Computed values

FeVO3 [No. 155] (double counting: following, kelvin: 600) was studied in PBEsol+DMFT at 600 K, where its magnetic ions' share of the states at the poorer edge of that gap equals 0.0 %. thallium manganese chloride (TlMnCl3) [No. 62] was studied in PBEsol+DMFT at 600 K, where its magnetic ions' share of the states at the poorer edge of that gap equals 5 %. Rb2Ag2CrS4 [No. 72] (double counting: following, kelvin: 600) was studied in PBEsol+DMFT at 600 K, where its magnetic ions' share of the states at the poorer edge of that gap equals 53 %. Mn4O7 [No. 2] was studied in PBEsol+DMFT at 600 K, where its magnetic ions' share of the states at the poorer edge of that gap equals 39 %. CaFeSi2O6 [No. 15] was studied in PBEsol+DMFT at 600 K, where its magnetic ions' share of the states at the poorer edge of that gap equals 2 %. sodium ferrate(V) (Na3FeO4) [No. 13] (double counting: following, kelvin: 600) was studied in PBEsol+DMFT at 600 K, where its magnetic ions' share of the states at the poorer edge of that gap equals 28 %. TiV2O6 [Pmn21] (double counting: following, kelvin: 600) was studied in PBEsol+DMFT at 600 K, where its magnetic ions' share of the states at the poorer edge of that gap equals 81 %.